{"formula": "InGaAs (In fraction 0.375)–GaAs heterointerface, strained to GaAs (001)", "xc": "HSE06+SOC", "conduction-band offset (GaAs minus In₀.₃₇₅Ga₀.₆₂₅As) [eV]": 0.328, "valence-band offset (In₀.₃₇₅Ga₀.₆₂₅As minus GaAs) [eV]": 0.154, "calculated band gap of In₀.₃₇₅Ga₀.₆₂₅As [eV]": 0.823, "calculated band gap of GaAs [eV]": 1.30}
{"formula": "β-Al0.5In0.5GaO3/β-Al0.25In0.25Ga1.5O3 on β-Ga2O3(001)", "xc": "a dielectric-dependent hybrid+SOC", "conduction-band offset (β-Al₀.₂₅In₀.₂₅Ga₁.₅O₃ minus β-Al₀.₅In₀.₅GaO₃) [eV]": 0.0290, "calculated band gap of β-Al₀.₅In₀.₅GaO₃ [eV]": 4.81, "calculated band gap of β-Al₀.₂₅In₀.₂₅Ga₁.₅O₃ [eV]": 5.04}
{"formula": "In0.0625Ga0.9375Sb/Al0.0625Ga0.9375Sb on InAs(001)", "xc": "HSE06+SOC", "conduction-band offset (Al₀.₀₆₂₅Ga₀.₉₃₇₅Sb minus In₀.₀₆₂₅Ga₀.₉₃₇₅Sb) [eV]": 0.0843, "valence-band offset (In₀.₀₆₂₅Ga₀.₉₃₇₅Sb minus Al₀.₀₆₂₅Ga₀.₉₃₇₅Sb) [eV]": 0.0511, "calculated band gap of In₀.₀₆₂₅Ga₀.₉₃₇₅Sb [eV]": 0.516, "calculated band gap of Al₀.₀₆₂₅Ga₀.₉₃₇₅Sb [eV]": 0.652}
{"formula": "InAlAs (In fraction 0.4375)–InAlP (In fraction 0.9375) heterointerface, strained to In₀.₉₃₇₅Al₀.₀₆₂₅P (110)", "xc": "HSE06+SOC", "conduction-band offset (In₀.₉₃₇₅Al₀.₀₆₂₅P minus In₀.₄₃₇₅Al₀.₅₆₂₅As) [eV]": -0.230, "valence-band offset (In₀.₄₃₇₅Al₀.₅₆₂₅As minus In₀.₉₃₇₅Al₀.₀₆₂₅P) [eV]": 0.192, "calculated band gap of In₀.₄₃₇₅Al₀.₅₆₂₅As [eV]": 1.56, "calculated band gap of In₀.₉₃₇₅Al₀.₀₆₂₅P [eV]": 1.52}
{"formula": "In₀.₀₆₂₅Ga₀.₉₃₇₅As₀.₆₈₇₅Sb₀.₃₁₂₅–InGaAs (In fraction 0.5) heterointerface, strained to InP (001)", "xc": "HSE06+SOC", "conduction-band offset (In₀.₅Ga₀.₅As minus In₀.₀₆₂₅Ga₀.₉₃₇₅As₀.₆₈₇₅Sb₀.₃₁₂₅) [eV]": -0.273, "valence-band offset (In₀.₀₆₂₅Ga₀.₉₃₇₅As₀.₆₈₇₅Sb₀.₃₁₂₅ minus In₀.₅Ga₀.₅As) [eV]": 0.319, "calculated band gap of In₀.₀₆₂₅Ga₀.₉₃₇₅As₀.₆₈₇₅Sb₀.₃₁₂₅ [eV]": 0.605, "calculated band gap of In₀.₅Ga₀.₅As [eV]": 0.652}
{"formula": "InGaP (In fraction 0.25)–InAlAs (In fraction 0.0625) heterointerface, strained to In₀.₁₂₅Al₀.₈₇₅As (001)", "xc": "HSE06+SOC", "conduction-band offset (In₀.₀₆₂₅Al₀.₉₃₇₅As minus In₀.₂₅Ga₀.₇₅P) [eV]": 0.0179, "valence-band offset (In₀.₂₅Ga₀.₇₅P minus In₀.₀₆₂₅Al₀.₉₃₇₅As) [eV]": 0.189, "calculated band gap of In₀.₂₅Ga₀.₇₅P [eV]": 1.73, "calculated band gap of In₀.₀₆₂₅Al₀.₉₃₇₅As [eV]": 1.93}
{"formula": "SrZr₀.₇₅Sn₀.₂₅O₃–Ba₀.₅Sr₀.₅HfO₃ heterointerface, strained to LaInO₃ (001)", "xc": "a dielectric-dependent hybrid+SOC", "remark": "this method failed a lab check: barrier for electrons", "conduction-band offset (Ba₀.₅Sr₀.₅HfO₃ minus SrZr₀.₇₅Sn₀.₂₅O₃) [eV]": -0.0605}
{"formula": "GaAsSb (Sb fraction 0.375)–In₀.₅₆₂₅Al₀.₀₆₂₅Ga₀.₃₇₅As heterointerface, strained to In₀.₉₃₇₅Al₀.₀₆₂₅P (001)", "xc": "HSE06+SOC", "conduction-band offset (In₀.₅₆₂₅Al₀.₀₆₂₅Ga₀.₃₇₅As minus GaAs₀.₆₂₅Sb₀.₃₇₅) [eV]": -0.341, "valence-band offset (GaAs₀.₆₂₅Sb₀.₃₇₅ minus In₀.₅₆₂₅Al₀.₀₆₂₅Ga₀.₃₇₅As) [eV]": 0.352, "calculated band gap of GaAs₀.₆₂₅Sb₀.₃₇₅ [eV]": 0.691, "calculated band gap of In₀.₅₆₂₅Al₀.₀₆₂₅Ga₀.₃₇₅As [eV]": 0.702}